First-principles data

HSE06 hybrid DFT gives Rb₄Al₂O₅ in P2₁/c a calculated energy gap of 4.1 eV.
DD-r2SCANH with spin-orbit coupling gives CaAs₂O₆ in C2/c a calculated energy gap of 7.4 eV.
r2SCAN meta-GGA predicts that MnFeNi₆ in P4/mmm has a crystallographic density Dx of 8.73 g/cm^3, a decomposition energy ΔEd (compound minus competing phases) of -2 meV atom⁻¹, an E_coh of 4.65 eV atom⁻¹ and a total DOS at the Fermi energy of 0.43 per eV per atom.
r2SCAN meta-GGA gives ZnGa₂O₄ in P4₁22 a formation energy from the elements of -2.0 eV atom⁻¹.
r2SCAN meta-GGA gives SnMoO₂ in C2/m a CIELAB a* − b* of 1.0.
the Bethe-Salpeter equation (on r2SCAN's bands) predicts that PdRe2O8 in C2/c has a BSE binding energy of the lowest singlet exciton of 1.389 eV, a splitting between the lowest singlet and the lowest bright exciton of 74 meV, an energy difference ΔE between the first non-dark singlet state and the lowest singlet state of 74 meV, a total oscillator strength of the lowest bright exciton of 0.21 per nm³, a lowest bright exciton oscillator strength for optimally polarised light of 0.6 per nm³ and a singlet–triplet exchange splitting of the lowest exciton of 567.3 meV.
DFT (PBEsol) predicts that SrCaNi₂H₆ in Fm3̄m has a mean atomic volume of 9 A^3/atom.
r2SCAN+rVV10 predicts that Hf₂Ta₂C₃Se₂ in P3̄m1 has a mean atomic volume of 15 A^3/atom.
strained cells' stresses (r2SCAN) predicts that TaCu₃Po₄ in Fmm2 has a longitudinal elastic stiffness given to AMSET of 57 GPa.
HSE06 hybrid DFT gives Ge2O3 in R-3c a mean atomic volume of 17 A^3/atom.
As measured, FeSe2 (Pnnm) has a density of 7.134 g/cm³ (ferroselite, 298 K, X-ray cell volume). r2SCAN meta-GGA gives orthorhombic FeSe₂ a crystallographic density Dx of 7.19 g/cm^3, a decomposition energy ΔEd (compound minus competing phases) of 21 meV atom⁻¹ and an E_coh of 3.54 eV atom⁻¹.
r2SCAN meta-GGA gives Zr₅Si₃O in P6₃/mcm a mean atomic volume of 17 A^3/atom.
r2SCAN+rVV10 gives Ba4Bi2O in I4mm a B0 of 34 GPa.
r2SCAN meta-GGA gives PdV2Se6 in C2/m a spread of the SC gap Δ(k) over the FS (r2SCAN, incl. any SOC correction) of 84 %, a clean-limit London penetration depth (r2SCAN, with any spin-orbit correction) of 143 nm, a coherence length ξ of the defect-free superconductor from r2SCAN, with any correction for spin-orbit interaction of 128 nm, a r2SCAN λ⟨ω²⟩ with spin-orbit correction where applied of 161 meV² and an Allen-Dynes logarithmic average frequency ωln (r2SCAN, any SOC correction included) of 9.9 meV.
Boltzmann equation in PET-MAD, on a structure that the potential relaxed and DFT didn't predicts that HgGa₂GeP₄ in I4̄2m (temperature: 300, grain: 50) has an average κL at 300 K (MLIP, BTE) of 11.88 W/(m K), a phonon thermal conductivity in the direction of highest conductivity at 300 K from Boltzmann transport calculations with an ML potential of 12.62 W/(m K), a lowest principal lattice thermal conductivity (LTC) at 300 K from a phonon BTE calculation with a machine learning potential (MLP) of 10.39 W/(m K), an anisotropy factor κ_lat(max)/κ_lat(min) at T = 300 K from the BTE with MLIP force constants of 1.21, a κL,avg (300 K, isotopically pure, BTE, MLIP) of 12.29 W/(m K) and a phonon ⟨Γ/ω⟩ at 300 K (MLIP, BTE) of 0.59 %.
r2SCAN meta-GGA predicts that Sr₃Ni₂(CN₂)N₂ in P4̄m2 has a calculated energy gap of 0.0 eV.
r2SCAN+DMFT at 600 K with a fixed double counting, paramagnetic, with an assumed rate for phonons gives MnCd₂ in Immm (double counting: fixed, bands: r2scan, kelvin: 600) a ρ(T = 600 K) calculated within DMFT of 102 uOhm cm and a Seebeck coefficient S at T = 600 K from dynamical mean-field theory of 24 uV/K.
r2SCAN meta-GGA predicts that CuAlSi₂As₄ in I4̄2m has a formation energy from the elements of -0.2 eV atom⁻¹.
a model fitted to full electron-phonon transport (PBEsol, on bands fitted to HSE06's) gives 1T-SnSe₂ (remark: not converged) a peak directionally averaged thermoelectric power factor for electrons, predicted by a model fit to full matrix elements of 21 μW/(cm K²).
r2SCAN meta-GGA predicts that NiGe₄As₂ in Pnma has a calculated energy gap of 0.0 eV.
r2SCAN meta-GGA gives Li4Al2Ti5Nb4O25 in P1 a B0 of 165 GPa.
r2SCAN+rVV10 gives CdZnInOF₅ in Cmm2 an electron density-of-states effective mass of 0.38 m_e, a hole DOS mass of 4.65 m_e, a minimum interband spacing to the next-higher band over near-edge electron states of 2.14 eV, an electron effective mass in the lightest direction of 0.34 m_e, a m*e along the heaviest axis of 0.43 m_e and an energy separation between the CBM and the opposite-spin conduction band edge of 0.00 eV.
r2SCAN+U+rVV10 gives V₂B₂N₂(BF₄)F₃ in P6̄c2 (temperature: 300) a Γ_4ph/Γ_total of heat-carrying phonons at 300 K (r2SCAN+U, BTE) of 25.5 %.
r2SCAN meta-GGA gives the Tm₅As₂S₄(100) surface in P2/m a work function φ of 2.2 eV.